Calculated properties

[r2SCAN] vanadium disilicide (VSi2) (P6222, No. 180), bromine trapped by the vanadium vacancy, Br next to 4 V and 8 Si, one Si atom moved from its own site to a site of V: shortest bromine-vanadium distance = 2.44 Å, shortest bromine-silicon distance = 2.66 Å, d(Br–V_Si) with the vacancy at the nearest ideal Si site = 0.08 Å